Calculated properties

Within DFT-PBE, ordered AlIn0.5Ga0.5O3 (R3) (remark: doubtful) is found to have a harmonic mean of the directional hole effective masses of 1.727 m_0. A sheet of Ga2TeSe was studied in HSE06@PBE, where its theoretical energy band gap equals 2.0 eV. Within rev-vdW-DF2, Pt1 S2 Se2 V1 (P-3m1) is found to have a crystal density of 6.689 g/cm³, a mean nearest-neighbour (NN) spacing of 2.463 Å, a unit-cell edge length a of 3.555 Å, a c-axis lattice parameter of 10.62 Å and an average V-site bond length (6 nearest neighbors) of 2.429 Å. Within DFT-PBE, La1 Zn1 (Pm-3m) (at the lattice parameters of YZn) is found to have a DOS near EF (about ±0.2 eV) of 0.923 states/eV per atom and a mean magnitude of the group velocity on the Fermi surface of 4.951 10⁵ m/s. ordered GaSe0.5S0.5 (P-6m2) (+2% strain applied along the [1-100] axis) was studied in PBE+D3(BJ), where its unit-cell edge length a equals 3.744 Å, its c-axis lattice parameter equals 15.63 Å, its crystal density equals 4.437 g/cm³, its mean nearest-neighbour (NN) spacing equals 2.419 Å, its shortest S–neighbor distance in the first coordination shell equals 2.383 Å and its longest S–neighbour distance in the first coordination sphere equals 2.399 Å. Within DFT (LDA), Cd2SeTe (P3m1) (at 2 GPa) (remark: without LO-TO splitting) is found to have a highest phonon wavenumber at q = 0 (without LO–TO splitting) of 195 1/cm. Al3 La3 N2 O6 (Cm) (+1.5% strain applied along the [010] axis) was studied in MACE-MPA-0 (machine-learned potential), where its strain energy per atom equals 1.613 meV atom⁻¹ and its stress along the uniaxial loading direction (positive for tension) equals 2.269 GPa. K1 Nb1 O6 P1 Sr1 (F-43m) was studied in AM05, where its DOS near EF (about ±0.2 eV) equals 0.387 states/eV per atom.